Calculated properties

polar orthorhombic (Pca21) ZrO2 with Si on 3.12% of the cation sites and uncompensated vacancies on 1.56% of the O sites, stress-free, one quasi-random Zr31SiO63 cell / hybrid DFT (HSE06) (remark: not checked against measurements) / calculated band gap (counting any defect levels) 2.01 eV
wurtzite GaN with Yb on 8.33% of the cation sites, stress-free, one quasi-random Ga44Yb4N48 cell / DFT-PBEsol (remark: not checked against measurements) / a-axis lattice constant 3.229 Å / unit-cell dimension along the c axis 5.215 Å
w-AlN, substitutional Mn on the Al site, charge -1, 5 unpaired electrons, no free-carrier scattering, 1e20 defects/cm³, averaged over directions / PBEsol (partly with r²SCAN force constants) + T-matrix and Boltzmann transport (remark: the same calculation in r2SCAN missed its lab check on dopants that give free carriers; the defect's scattering is probably a little low; leaves out scattering by the defect's spin or reorientation) / lattice thermal conductivity κ_L at 200 K 235 W/(m·K) / lattice thermal conductivity κ_L at 400 K 118 W/(m·K) / lattice thermal conductivity κ_L at 600 K 81.8 W/(m·K)
EtOH adsorbed on β-Si3N4(0001) with 6.0 OH and 6.0 NH per nm², coverage 0.67 per nm², intact / r²SCAN+rVV10 (remark: the surface is metastable, as it has a lower form) / shortest hydrogen bond donated by surface O-H groups, H···O distance 1.71 Å / largest change in d(C–O) from the free to the adsorbed molecule 0.019 Å / largest change in d(O–H) from the free to the adsorbed molecule 0.016 Å
electron-impact dissociative attachment of SnH2 gas forming SnH and H⁻ / CCSD(T)//ωB97X-D3(BJ) (remark: not checked against measurements) / thermochemical threshold at 0 K 1.86 eV
an isolated pair of neutral Si and Cr atoms, lowest electronic state found, relative to the separate atoms / scalar-relativistic MP2 (remark: not checked against measurements) / pair interaction energy at an interatomic distance of 0.45 Å 956.0 eV / pair interaction energy at an interatomic distance of 0.5 Å 709.7 eV / pair interaction energy at an interatomic distance of 0.6 Å 418.5 eV / pair interaction energy at an interatomic distance of 0.8 Å 169.4 eV / pair interaction energy at an interatomic distance of 0.9 Å 102.6 eV / pair interaction energy at an interatomic distance of 1 Å 62.65 eV
a-SiO_x with x = 1.75 (simulation cell: Si40O70), reaction Si-O + HF → Si-F + H-O of one molecule with one Si-O bond, at the bond with the lowest transition state found / PBE0-D3(BJ) on r²SCAN+rVV10 geometries (remark: barely checked against measurements; the glass is a bond-switching model; probably about 0.2 eV too low, to judge by coupled cluster on molecules) / energy barrier relative to the most stable pre-reaction complex at the bond 0.69 eV
gas-phase dissociative ionization e⁻ + AlPhCl2 → AlPhCl + Cl⁺ + 2 e⁻ / r²SCAN-D4//ωB97X-D3(BJ) (remark: not checked against measurements) / thermochemical threshold at 0 K 18.08 eV
one Ru atom filling a monovacancy 4.6 Å beneath the Pt(111) surface / rev-vdW-DF2 / Ru z-coordinate relative to the top atoms of the clean slab (positive towards vacuum) -4.58 Å / off-centre displacement of the ruthenium atom 0.01 Å / shortest Ru–Pt distance 2.74 Å / Bader charge on Ru 0.47 e / maximum relaxation distance of any host atom 0.05 Å
methylated amorphous SiO2 with 2.8 Si-CH3/nm² and 1.4 OH/nm² (model of SiOCH), reaction C-H* + RuO4 → C-(RuO4·H)* at a full inhibitor layer of (dimethylamino)dimethyl(octyl)silane (bound by SiMe2(nOct)(NMe2) + H* → SiC10H23* + C2H7N; 0.7 per nm²), 1.45 nm² cell / HSE06-D3(BJ)//r²SCAN+rVV10 (remark: not checked against measurements; one patch of a glass that a learned potential made; the slab may have a lower form) / reaction energy before product desorption, relative to the separated reactants -1.65 eV
surface reaction BHF2_ads → BF2_ads + H_ads on single-crystal Ru(0001) / optB88-vdW//rev-vdW-DF2 (remark: the same calculation in rev-vdW-DF2 missed its lab check) / forward barrier E_a,fwd, referenced to the adsorbed reactant 0.01 eV / E_TS − E(gas-phase reactant) -0.90 eV
bare Cu(111) surface, full inhibitor layer of pyridine (bound by pyridine → C5H4N* + ½ H2), 1.48 nm² cell, 4.7 molecules per nm² / rev-vdW-DF2//r²SCAN+rVV10 (remark: r2SCAN+rVV10 missed its lab check on layers' densities and losses; the full layer is unfavourable at 200 °C and 100 Pa) / mean ΔE_rxn per molecule -0.08 eV / adsorption reaction energy of the weakest-bound molecule in the layer (negative = exothermic) 0.01 eV
one oxygen atom introduced into the amorphous Ta4N structure, mean over cells, most stable site half filled in equilibrium with ideal triplet O2 gas / PBEsol on rescaled r²SCAN geometries (remark: not checked against measurements; a most stable site has a host atom moved to another place, and a lower one may have been missed; a learned potential made the glass) / log₁₀(P_gas/1 bar) at T = 25 °C -131.0 / log₁₀(P_gas/1 bar) at T = 100 °C -102.7 / log₁₀(P_gas/1 bar) at T = 400 °C -52.8
gaseous [AlMe2(OEt)]2 / PBE0-D3(BJ) / total dipole moment 0.20 D / ε_HOMO -6.97 eV / calculated H-L gap 6.63 eV / E_ZPE 751.3 kJ mol⁻¹ / standard molar entropy at 298 K 611 J/(mol K) / harmonic frequency of the mode with the highest IR intensity 717 cm-1
(La, Ta):HfO2, antipolar orthorhombic Pbca, La/(all cations) = 12.5%, Ta/(all cations) = 12.5%, stress-free, one quasi-random Hf24La4Ta4O64 cell / DFT (LDA) (remark: not checked against measurements; the polar phase is strongly distorted) / energy relative to the polar orthorhombic Pca2_1 phase -7.6 meV per formula unit
amorphous oxide of In and Zn in the atomic ratio 1:5, Zn atom (with a share of the trapped electrons; neighbours O at 1.95, 1.99 and 2.02 Å; nearest metal Zn at 2.44 Å; 3.89 Å from the defect) at an O vacancy holding one H (charge -1; as H on metal; the missing O was bonded to 4 Zn; nearest metals Zn at 1.8 Å, Zn at 1.9 Å, Zn at 2.1 Å, Zn at 2.7 Å and Zn at 3.1 Å) / DFT (r2SCAN) (remark: not checked against measurements; a learned potential made the glass; it may ionize in a larger cell; metals trap two of the electrons, and in HSE06 such forms are almost never as stable as charge +1; without the cell's charged background, about 0.2 eV higher per unit of positive charge; with the core hole its sign may differ) / Zn 1s binding energy shift in the initial-state approximation, relative to the Zn mean in the pristine film 0.58 eV / defect-induced initial-state shift in the Zn 1s binding energy of the same atom 0.40 eV
tungsten at the coincidence-lattice interface of molybdenum (110) with the tantalum-terminated (0001) face of WC-type TaN, one solute atom per 1.05 nm², matched at 15:14 surface cells, rotated by 0.4°, TaN strained by 1.4% and -0.7% / RPBE (remark: not checked against measurements; an idealized interface, with no sites tried inside the TaN) / min E_seg vs. substitutional solute in bulk Mo (E_seg < 0: segregation favored) 0.00 eV
Σ99 (771)[1-10] symmetric tilt grain boundary in diamond-cubic Ge / DFT (r2SCAN) (remark: not checked against measurements; a lower structure may exist; may depend on the cell's size) / E_GB 0.423 J m⁻² / boundary excess volume V_xs per unit area 0.03 Å
gas-phase protolysis NiCp2 + HCOOH → Ni(HCOO)Cp + CpH / transition-state theory with Eckart tunneling on PW6B95-D3(BJ)//ωB97X-D3(BJ) (remark: the same calculation in ωB97M-V missed its lab check on rates) / log10 k_HPL at 100 °C (k in cm³/molecule/s) -24.0 / log10 k_HPL at 200 °C (k in cm³/molecule/s) -22.0 / log10 k_HPL at 300 °C (k in cm³/molecule/s) -20.5 / log10 k_HPL at 400 °C (k in cm³/molecule/s) -19.5
excess Al atom in non-crystalline CaMgSi2O6, mean over cells' lowest sites / DD-PBE0 on r²SCAN geometries (remark: not checked against measurements; a learned potential made the glass) / (+1/+3) thermodynamic transition level above the valence band edge 5.13 eV
an isolated pair of neutral K and Sc atoms, lowest electronic state found / scalar-relativistic r²SCAN / highest occupied orbital eigenvalue ε_H at 0.2 Å -5.51 eV / highest occupied orbital eigenvalue ε_H at 0.25 Å -3.78 eV / highest occupied orbital eigenvalue ε_H at 0.3 Å -3.99 eV / highest occupied orbital eigenvalue ε_H at 0.35 Å -3.83 eV / highest occupied orbital eigenvalue ε_H at 0.4 Å -3.29 eV / highest occupied orbital eigenvalue ε_H at 0.45 Å -3.94 eV
MoHCp2 adsorbed on Si-terminated hexagonal MoSi2(10-11) / rev-vdW-DF2 (remark: this method missed its lab check; the surface itself rearranges) / formation energy E_f with respect to solid molybdenum and gaseous CH4 and H2 9.88 eV
2H-WSe2, interstitial Pt atom / DD-RSH-CAM (remark: this charge state isn't settled) / shortest Pt–Se bond length, q = +1 2.32 Å
electron-impact dissociative attachment of SiHClBr gas forming SiHBr and Cl⁻ / PBE0-D3(BJ)//ωB97X-D3(BJ) (remark: not checked against measurements) / thermochemical threshold at 0 K -0.02 eV
heavily doped InP (F-43m) with 3.7% substitution of P by Ge ([Ge] = 7.3×10²⁰ cm⁻³), periodic array of neutral dopants, at the undoped r2SCAN+rVV10 lattice / DFT (r2SCAN) (remark: the same calculation in HSE06 missed its lab check) / relative spin-orbit correction to the hole conductivity mass (host bands held rigid, equal hole density) 7 %
non-crystalline InGaZnO4 formed by cooling at 270 kelvin per picosecond, Zn atom (neighbours O at 1.94, 2.02, 2.05, 2.15 and 2.19 Å; nearest metal Ga at 2.75 Å), defect-free, quenched sample 8 / HSE06 ΔSCF on r²SCAN geometries (remark: not checked against measurements; a learned potential made the glass) / Zn 2p binding energy relative to the average for zinc in the defect-free film -0.26 eV
amorphous HfO2 surface with an OH density of 6.7 nm⁻², butylphosphonic acid adsorbed, 1.19 nm² cell / transition-state theory on optB88-vdW//r²SCAN+rVV10 (remark: not checked against measurements; one patch of a glass that a learned potential made) / Arrhenius desorption activation energy of the intact molecule at 250 °C 2.15 eV / base-10 logarithm of the rate constant for desorption of the intact molecule in s⁻¹ at 150 °C -4.8 / base-10 logarithm of the rate constant for desorption of the intact molecule in s⁻¹ at 250 °C 0.1 / base-10 logarithm of the rate constant for desorption of the intact molecule in s⁻¹ at 350 °C 3.4 / base-10 logarithm of the rate constant for desorption of the intact molecule in s⁻¹ at 450 °C 5.8
antiferroelectric orthorhombic (Pbca) HfO2 doped with nitrogen at 6.25% of the anion sites and compensated by vacancies at 3.12% of the oxygen sites, stress-free, Hf32O58N4 cell / HSE06 on r²SCAN+rVV10 geometries (remark: not checked against measurements) / energy relative to the polar orthorhombic Pca2_1 phase 2.9 meV per formula unit
orthorhombic SrPtIn4 (Cmcm, No. 63), r2SCAN structure, axes a < c < b / r²SCAN + SOC + Boltzmann transport with a constant mean free path (remark: not checked against measurements) / [ρ(B) − ρ(0)]/ρ(0) (orbital, B ⊥ J, mean of three axes, Bλ = 100 T nm) 3.5 % / [ρ(B) − ρ(0)]/ρ(0) (orbital, B ⊥ J, mean of three axes, Bλ = 1000 T nm) 74 % / relative resistivity change from orbital motion in a longitudinal magnetic field, averaged over three axes at Bℓ = 100 T nm 0.95 % / relative resistivity change from orbital motion in a longitudinal magnetic field, averaged over three axes at Bℓ = 1000 T nm 17 %
electron-attachment-induced fragmentation of vapor-phase TeH(SiH3) into Te(SiH3)⁻ and neutral H / ωB97M-V//ωB97X-D3(BJ) (remark: not checked against measurements) / thermochemical threshold at 0 K 0.36 eV
amorphous oxide of In and Ga in the atomic ratio 1:2, O atom (bonded to 2 In and 2 Ga; 2.99 Å from the defect) at interstitial H (charge -1; as a hydroxyl; nearest metals In at 2.6 Å, In at 2.7 Å, Ga at 2.9 Å, Ga at 3.0 Å and Ga at 3.2 Å) / DFT (r2SCAN) (remark: not checked against measurements; a learned potential made the glass; metals trap two of the electrons, and in HSE06 such forms are almost never as stable as charge +1; includes a lasting rearrangement of the glass; without the cell's charged background, about 0.2 eV higher per unit of positive charge; with the core hole its sign may differ) / O 1s binding energy shift in the initial-state approximation, relative to the O mean in the pristine film 0.23 eV / defect-induced initial-state shift in the O 1s binding energy of the same atom 0.03 eV
amorphous Al2O3 surface with an OH density of 7.2 nm⁻², reaction CH3S* + H* → MeSH at a full inhibitor layer of methanethiol (bound by MeSH + OH* → CH3S* + H2O; 4.5 per nm²), 1.11 nm² cell / transition-state theory on optB88-vdW//r²SCAN+rVV10 (remark: r2SCAN+rVV10 missed its lab check on layers' densities and losses; one patch of a glass that a learned potential made; the slab has a lower form; with estimated vibrations) / Arrhenius activation energy for desorption of the gaseous product at 250 °C 1.04 eV / lg(k_des/s⁻¹) for gaseous product desorption, T = 250 °C 6.9